DFT results

CH$_{3}$-capped (101) facet of SiO$_{2}$ in the α-cristobalite phase with 4.9 Si–CH$_{3}$ bonds per nm², Cl atom (bonded to Al) of intact adsorbed AlMe2Cl, coverage 0.61 × 10¹⁴ cm⁻²
functional: PBEsol ΔSCF on r2SCAN+rVV10 geometries
remark: its lab check passed, but had no case like this
core-level Cl 2p3/2 binding energy (from the vacuum level of the adsorbate-free surface, calibrated to one measured line): 203.32 eV

clean Mo(110), Cl atom (in Cl2Ti; bonded to Ti, and to Mo of the surface) of the adsorbed product of the step TiCl3* → TiCl2* + Cl* (earlier: TiCl4 dissociates at its bond to Cl), coverage 0.89 × 10¹⁴ cm⁻²
functional: RPBE ΔSCF on r2SCAN+rVV10 geometries
remark: its lab check passed, but had no case like this; the product may have lower forms
core-level Cl 2p3/2 binding energy (from the Fermi level, calibrated to one measured line): 198.99 eV

pristine p(2×2)-reconstructed Si(100) with buckled dimers, Cl atom (in Cl4Ta; bonded to Ta; one of 3 alike) of reacted TaCl5 (split into Cl4Ta (on Si) and Cl (on Si)), coverage 0.85 × 10¹⁴ cm⁻²
functional: r2SCAN ΔSCF on r2SCAN+rVV10 geometries
remark: its lab check passed, but had no case like this; other products may be lower; less sure, as electrons probably drifted into a level that the hole pulls down
core-level Cl 2p3/2 binding energy (from the vacuum level of the adsorbate-free surface, calibrated to one measured line): 204.14 eV

Ru(0001) with one hcp-bound O atom per four top-layer Ru atoms (2×2 periodicity), Cl atom (bonded to 3 Ru of the surface) of reacted SiMe3Cl (split into C3H9Si (on O) and Cl (on Ru)), coverage 0.99 × 10¹⁴ cm⁻²
functional: PBEsol ΔSCF on r2SCAN+rVV10 geometries
remark: its lab check passed, but had no case like this; other products may be lower
core-level Cl 2p3/2 binding energy (from the Fermi level, calibrated to one measured line): 198.68 eV

HfO$_{2}$ (amorphous, 6.7 surface OH per nm²), Cl atom (bonded to Ta) of intact adsorbed TaCl5, coverage 0.84 × 10¹⁴ cm⁻²
functional: PBEsol ΔSCF on r2SCAN+rVV10 geometries
remark: its lab check passed, but had no case like this; one small patch, and a learned potential made the glass; a bond of the surface opens
core-level Cl 2p3/2 binding energy (from the vacuum level of the adsorbate-free surface, calibrated to one measured line): 203.68 eV

surface-hydroxylated (0001) α-Al$_{2}$O$_{3}$ (areal density of bridging OH = 15.3 nm⁻²), Cl atom (in BCl2; bonded to B; accepting an H bond from O; one of 2 alike) of the adsorbed product of the step O-H* + BCl3 → O-BCl2* + HCl, coverage 0.73 × 10¹⁴ cm⁻²
functional: r2SCAN ΔSCF on r2SCAN+rVV10 geometries
remark: its lab check passed, but had no case like this; the product may have lower forms
core-level Cl 2p3/2 binding energy (from the vacuum level of the adsorbate-free surface, calibrated to one measured line): 204.83 eV

clean amorphous InGaZnO$_{4}$, Cl atom (bonded to Ga of the surface) of reacted Si2Cl6 (split into Cl5Si2 (on O and Zn) and Cl (on Ga)), coverage 0.86 × 10¹⁴ cm⁻²
functional: r2SCAN ΔSCF on r2SCAN+rVV10 geometries
remark: its lab check passed, but had no case like this; one small patch, and a learned potential made the glass; other products may be lower
core-level Cl 2p3/2 binding energy (from the vacuum level of the adsorbate-free surface, calibrated to one measured line): 204.69 eV